Computed values

a-GaZnO (Ga:Zn = 2:1), H atom (neighbours Ga at 1.60 Å (which has 3 O); nearest O at 2.69 and 2.76 Å) at an O vacancy holding one H (charge 0; as H on metal; the missing O was bonded to 2 Ga and 1 Zn; nearest metals Ga at 1.8 Å, Ga at 2.0 Å, Zn at 2.4 Å, Ga at 3.6 Å and Ga at 3.6 Å)
functional: LAK on r2SCAN geometries
remark: not checked against measurements; a learned potential made the glass; it may ionize in a larger cell; this form is never the stable one in HSE06
¹H a_iso: 9.1 MHz
¹H A-tensor principal value (smallest by absolute value): -1.9 MHz
¹H HFCC (intermediate-magnitude principal component): -2.4 MHz
¹H A-tensor principal value (largest by absolute value): 31.5 MHz